formula  case  theory  remark  result
splitting of surface-bound Si2H6 into 2 surface-bound SiH3 fragments on silicon-terminated CoSi2(111)  -  optB88-vdW//rev-vdW-DF2  the same calculation in rev-vdW-DF2 missed its lab check; an adsorbed state has a lower form, perhaps behind a barrier  forward barrier E_a,fwd, referenced to the adsorbed reactant 0.87 eV
bond cleavage in Si2H6* to yield SiH3SiH2* and H* on Ru(0001) with an acetylacetonate adlayer of 1.9 ligands nm⁻²  1.59 nm² cell, acac: acetylacetonate  r2SCAN+rVV10//rev-vdW-DF2  the same calculation in rev-vdW-DF2 missed its lab check on clean surfaces' barriers; an adsorbate has partly split; it may split as it lands  forward barrier E_a,fwd, referenced to the adsorbed reactant 0.02 eV
the reaction CH3NH2* → CH3* + NH2* on N-terminated ε-TaN(10-11)  -  optB88-vdW//rev-vdW-DF2  the same calculation in rev-vdW-DF2 missed its lab check  forward barrier E_a,fwd, referenced to the adsorbed reactant 1.64 eV; energy of the activated complex relative to the reactant in the gas phase -0.30 eV
the reaction SiI3* → SiI2* + I* on Mo(110)  -  optB88-vdW//rev-vdW-DF2  the same calculation in rev-vdW-DF2 missed its lab check; a reactant or product has no intact minimum; further bonds break past the saddle  forward barrier E_a,fwd, referenced to the adsorbed reactant 0.00 eV
elementary step cyclo[CH2CH2CH2CHCH]* ⟶ cyclo[CH2CH2CHCHCH]* + H* on the Ni-terminated (100) facet of δ-Ni2Si in the cell setting b < a < c  -  rev-vdW-DF2  this method missed its lab check  forward barrier E_a,fwd, referenced to the adsorbed reactant 0.88 eV; energy of the activated complex relative to the reactant in the gas phase -0.69 eV
SiH4* → SiH3* + H* on Ir(111) precovered with 7.8 Si/nm²  1.03 nm² of surface per periodic cell  rev-vdW-DF2  this method missed its lab check on clean surfaces' barriers  forward barrier E_a,fwd, referenced to the adsorbed reactant 0.39 eV; reverse activation barrier from the separately adsorbed products 1.37 eV; energy of the activated complex relative to the reactant in the gas phase 0.17 eV
the reaction SiH3CH3* → CH3* + SiH3* on Si-terminated IrSi(011) (axes b < a < c) precovered with 3.2 (Cp) per nm²  1.57 nm² cell  optB88-vdW//rev-vdW-DF2  the same calculation in rev-vdW-DF2 missed its lab check on clean surfaces' barriers; only an estimate, as no saddle converged  forward barrier E_a,fwd, referenced to the adsorbed reactant 2.27 eV; reverse activation barrier from the separately adsorbed products 3.47 eV; energy of the activated complex relative to the reactant in the gas phase 1.85 eV
elementary step *SiCl3OC(CH3)(CHC(CH3)(O)) → *acac + *SiCl3 over NiSi2(111) (Si-terminated)  acac: acetylacetonate  r2SCAN+rVV10//rev-vdW-DF2  the same calculation in rev-vdW-DF2 missed its lab check; a lower, chelated state may have been missed; only an estimate, as no saddle converged  forward barrier E_a,fwd, referenced to the adsorbed reactant 1.39 eV
elementary step Al(CH3)2* + * → Al(CH3)* + CH3* on Rh(211)  -  rev-vdW-DF2  this method missed its lab check  forward barrier E_a,fwd, referenced to the adsorbed reactant 0.03 eV
the reaction SiH2CH3* → SiHCH3* + H* on Ni/Si-terminated NiSi(111)  -  rev-vdW-DF2  this method missed its lab check  forward barrier E_a,fwd, referenced to the adsorbed reactant 0.40 eV
the reaction Cu(hfac)(vtms)* → Cu(CF3C(O)CC(CF3)O)(vtms)* + H* on Al-terminated θ-CuAl2(001) precovered with 15.9 Al per nm²  1.83 nm² cell, hfac: hexafluoroacetylacetonate, vtms: vinyltrimethylsilane, SiC5H12  r2SCAN+rVV10//rev-vdW-DF2  the same calculation in rev-vdW-DF2 missed its lab check on clean surfaces' barriers; the surface itself rearranges; a bond is so stretched that an adsorbate may be little more than its pieces; an adsorbed state may be short-lived; it may split as it lands; the barrier may be far too high, as the path may not begin at the reactant's lowest pose  forward barrier E_a,fwd, referenced to the adsorbed reactant 2.73 eV
the reaction Mo(N(CH3)2)2(NH3)* → Mo(N(CH3)2)(NH3)* + N(CH3)2* on Mo/N-terminated β-Mo2N(001)  -  optB88-vdW//rev-vdW-DF2  the same calculation in rev-vdW-DF2 missed its lab check  forward barrier E_a,fwd, referenced to the adsorbed reactant 1.13 eV
the reaction SiH2Br2* → SiHBr2* + H* on Si-terminated tetragonal WSi2(112)  -  optB88-vdW//rev-vdW-DF2  the same calculation in rev-vdW-DF2 missed its lab check  forward barrier E_a,fwd, referenced to the adsorbed reactant 0.62 eV; energy of the activated complex relative to the reactant in the gas phase 0.08 eV
the reaction W((CH3)3CN)(N(CH3)2)* → W((CH3)3CN)* + N(CH3)2* on W(110)  -  RPBE//rev-vdW-DF2  -  forward barrier E_a,fwd, referenced to the adsorbed reactant 1.30 eV
RhAl(110), Al/Rh-terminated: cyclo[CH2CH2CH2CHCH]* → cyclo[CH2CH2CHCHCH]* + H*  -  rev-vdW-DF2  this method missed its lab check  forward barrier E_a,fwd, referenced to the adsorbed reactant 0.80 eV; energy of the activated complex relative to the reactant in the gas phase -0.40 eV
CHCHCHCCH(a) → CHCHCHC(a) + CH(a), CoSi(100), Co/Si termination  -  rev-vdW-DF2  this method missed its lab check  forward barrier E_a,fwd, referenced to the adsorbed reactant 1.29 eV
the reaction CH3CH(CH3)NCH2* → CH3CH(CH3)NCH* + H* on Al/Ni-terminated NiAl(110)  -  rev-vdW-DF2  this method missed its lab check  forward barrier E_a,fwd, referenced to the adsorbed reactant 0.39 eV; energy of the activated complex relative to the reactant in the gas phase -0.84 eV
elementary step Al(N(CH3)2)Cl* → N(CH3)2* + AlCl* over CoAl(110) (Al/Co-terminated)  -  r2SCAN+rVV10//rev-vdW-DF2  the same calculation in rev-vdW-DF2 missed its lab check; the slab's lower magnetic state isn't used  forward barrier E_a,fwd, referenced to the adsorbed reactant 0.40 eV
the reaction Ti(N(CH3)2)3(Cp)* → Ti(CH3NCH2)(N(CH3)2)2(Cp)* + H* on Al-terminated Al3Ti(110)  -  optB88-vdW//rev-vdW-DF2  the same calculation in rev-vdW-DF2 missed its lab check  forward barrier E_a,fwd, referenced to the adsorbed reactant 1.25 eV; energy of the activated complex relative to the reactant in the gas phase 0.02 eV
elementary step CHC(C)NCHC* + * → CCHNCC* + CH* on Ni(111)  -  optB88-vdW//rev-vdW-DF2  the same calculation in rev-vdW-DF2 missed its lab check  forward barrier E_a,fwd, referenced to the adsorbed reactant 0.69 eV
the reaction CCN* → C2* + N* on Si-terminated C54-TiSi2(111)  -  rev-vdW-DF2  this method missed its lab check; the surface itself rearranges; a much lower path may exist  forward barrier E_a,fwd, referenced to the adsorbed reactant 1.30 eV
CH3C(a) → CH3(a) + C(a) on the copper (111) surface  -  RPBE//rev-vdW-DF2  -  forward barrier E_a,fwd, referenced to the adsorbed reactant 2.53 eV
reaction IrCp(CO)2* → Ir(CO)2* + (Cp)* on Al/Ir-terminated IrAl(110)  -  r2SCAN+rVV10//rev-vdW-DF2  the same calculation in rev-vdW-DF2 missed its lab check; DFT didn't follow the whole path  forward barrier E_a,fwd, referenced to the adsorbed reactant 0.61 eV; energy of the activated complex relative to the reactant in the gas phase -2.68 eV